First-principles data

the reaction AlH(N(CH3)2)2* → AlH(N(CH3)2)* + N(CH3)2* on Al/Rh-terminated RhAl(110)
functional: r²SCAN+rVV10//rev-vdW-DF2
remark: the same calculation in rev-vdW-DF2 missed its lab check
activation barrier relative to the adsorbed reactant: 0.83 eV
saddle-point energy with respect to the gaseous reactant: -2.86 eV

an O vacancy in amorphous In-Ga-Zn oxide (In:Ga:Zn = 1:1:2), mean over sites
functional: HSE06 (relaxed in HSE06)
remark: a learned potential made the glass; probably too shallow; leaves out levels buried in the valence band, so may be too shallow; some of its traps are shallow in r2SCAN, and may ionise in a larger cell
filled Kohn-Sham defect level relative to the conduction band minimum, charge 0: -1.53 eV

the gas-phase dissociative electron attachment e⁻ + BF2(NH2) → BF2 + NH2⁻
functional: B2GP-PLYP-D3(BJ)//ωB97X-D3(BJ)
remark: not checked against measurements
thermochemical reaction threshold ΔE(0 K): 5.12 eV

short-circuited capacitor of (100)-oriented tetragonal HfO2 (space group P42/nmc) with (110)-oriented molybdenum electrodes, 8 cation planes thick, clamped to the polar phase's lattice, pseudocubic indices, fourfold axis in the plane along the polar phase's long axis, bcc Mo strained to fit the film, abrupt single-domain model
functional: r²SCAN+rVV10
remark: not checked against measurements
magnitude of the film's internal electric field along the surface normal: 0.1 MV/cm